First-principles data

Ag at the Σ3 (110) twist grain boundary in bcc Mo, 1.19 solute atoms per nm² by DFT (r2SCAN) (remark: this method missed its lab check) -> segregation energy at the most stable site, relative to the most stable site in bulk Mo (negative = bound) -0.33 eV
N diffusion along the coincidence interface of Mo(110) with N-terminated WC-type TaN(0001), 15:14 surface unit cells, twist angle 0.4°, in-plane strain in TaN of 1.4% and -0.7% by DFT-PBEsol (remark: the same calculation in r2SCAN missed its lab check; an idealized interface) -> segregation energy, E_seg, with respect to the most stable bulk site in Mo (negative for attraction) -2.03 eV